{"formula": "glassy CaMgSi₂O₆", "case": "reaction Ca-O + H2 → Ca-H + H-O of one molecule with one Ca-O bond, at one 2.45 Å bond picked for a low product, with the attacked Ca bonded to 5 O, and the leaving O to 1 Si, 1 Mg and 1 Ca at angles of 98° and 137° to the bond, at the transition state", "xc": "r²SCAN+rVV10", "remark": "a learned potential made the glass; other bonds change too", "Bader charge of the attacked Ca [e]": 1.61, "Bader charge of the leaving O [e]": -1.48, "Bader charge of the molecule's attacking H [e]": -0.70, "Bader charge of the transferred H [e]": 0.57}
{"formula": "BiSbTe₃", "sg": "P2/m", "case": "Nᵢ, chemically ordered alloy", "xc": "r²SCAN+rVV10", "Bader charge of the N atom (defect charge -1) [e]": -1.46}